Computed values

[HSE] BiCaS2Br(010) surface (C2/m), 4.0 Å film: ionization potential (IP) = 6.84 eV
[BLYP] GaInPSb (P3m1), sulfur on the phosphorus site (SP), 1 in 9 (remark: doubtful: it includes the strain energy of another functional's geometry): energy of substitution = -0.38 eV
[HSE] Ba2WMoO8 (I-4), Cl substituting for O (next to 1 W), 1 in 16: unit-cell parameter a = 5.727 Å, unit-cell edge length c = 12.86 Å, average distance from the dopant site to its nearest neighbor = 2.431 Å, ΔV/V (per-atom volumes) = 3.864 %
[GGA-PBEsol] Cd4Hg2SSe5 (R3), Al substituting for Hg (site 1 of 2), 1 in 4: calculated energy separation between the highest filled and lowest empty states = 0.000 eV
[MACE-MPA-0 (machine-learned potential)] Ni4YbP2(001) surface (P42/mnm), 8.8 Å film: E_surf = 1.85 J m⁻²
[HSE] InY5Se4(001) surface (I4/m), 8.7 Å film (remark: doubtful): calculated energy gap = 0.20 eV
[HSE] Ti3SiN2 (P63/mmc), tin on the silicon site (SnSi), 1 in 8: D(E) averaged from about 0.4 eV below to about 0.4 eV above E_F = 0.290 states/eV per atom
[r²SCAN] Al4Fe5W (P4/mmm) (remark: doubtful: it relaxed to a cell whose proportions differ from the given one's by over 8%): D(E) averaged from about 0.2 eV below to about 0.2 eV above E_F = 0.820 states/eV per atom, spin polarisation near the Fermi level = -23.39 %, single-crystal elastic constant C11 = 98.31 GPa, single-crystal elastic constant C12 = 153.8 GPa, single-crystal elastic constant C13 = 66.38 GPa, single-crystal elastic constant C33 = 200.1 GPa
[r²SCAN] BiIn3Se(001) surface (P21/m), 9.6 Å film (remark: doubtful): work function = 4.17 eV
[GGA-PBEsol] NbMo6 (R-3), neutral Mo-on-Nb antisite, 35-atom cell: D(E) averaged from about 0.4 eV below to about 0.4 eV above E_F = 0.576 states/eV per atom
[vdW-DF-cx+SOC] FeAl (Pm-3m), Hg substituting for Al, 25% Hg: maximum absolute site-resolved orbital moment m_orb = 0.046 μ_B
[r²SCAN] Ti2TaGe2 (P4/mbm), (100) surface, 6.8 Å film: E_surf = 2.48 J m⁻²
[DSH] Rb2TeN2 (C2/c), carbon on the nitrogen site (CN), 1 in 12 (remark: doubtful: a hybrid seldom loses a moment, so this one has probably kept a false state from its start): calculated largest energy gap near the Fermi level = 3.307 eV, calculated energy separation between the highest filled and lowest empty states = 0.000 eV, net magnetic moment of the simulation cell (spin only) = 0.000 μ_B, maximum site-projected spin moment = 0.178 μ_B
[HSE] Zr2BN(001) surface (Cmcm), 9.5 Å film: work function = 3.14 eV
[GGA-PBEsol] Ti2Al2BaO8(10-11) surface (P-3), 12.3 Å film: CBM depth below vacuum = 2.30 eV
[HISS] Pt5In, (010) film, about 12 Å thick: D(E) averaged from about 0.2 eV below to about 0.2 eV above E_F = 0.587 states/eV per atom
[HSEsol] Ir2Mo(100) surface (Pnma), 9.5 Å film: calculated energy gap = 0.00 eV
[OFR2] PtScRa2O6 (Fm-3m), chlorine on the oxygen site (ClO), 1 in 24: D(E) averaged from about 0.4 eV below to about 0.4 eV above E_F = 0.512 states/eV per atom
[SCAN] CuGaInO4 (Cm): D(E) averaged from about 0.4 eV below to about 0.4 eV above E_F = 0.098 states/eV per atom, spin polarisation near the Fermi level = -88.06 %, maximum site-projected spin moment = 0.705 μ_B
[MS-B86bl] NaCsSe (P4/nmm), mercury on the sodium site (HgNa), 1 in 8 (remark: doubtful: it includes the strain energy of another functional's geometry): energy of substitution = 1.93 eV
[r²SCAN] TiSi4C5 (Cm), P substituting for Si (site 4 of 4), 1 in 12: unit-cell parameter a = 10.41 Å, unit cell dimension b = 3.105 Å, unit-cell edge length c = 7.688 Å, doped-site bond distance d_avg, averaged over the 4 nearest neighbours = 1.813 Å, ΔV/V (per-atom volumes) = -0.694 %
[GGA-PBEsol] V2Nb3TaC3 (P3m1), neutral antisite niobium on the tantalum sublattice (Nb_Ta), 36-atom cell, from the pure elements: defect formation enthalpy ΔH_f = 0.18 eV
[HISS+SOC] Na5BrI4(110) surface (I4/mmm), 12.7 Å film: calculated min. direct gap = 4.833 eV
[HSE] Cr3Hf (C2/m), titanium on the hafnium site (TiHf) (16-fold site), 1 in 9: D(E) averaged from about 0.4 eV below to about 0.4 eV above E_F = 0.474 states/eV per atom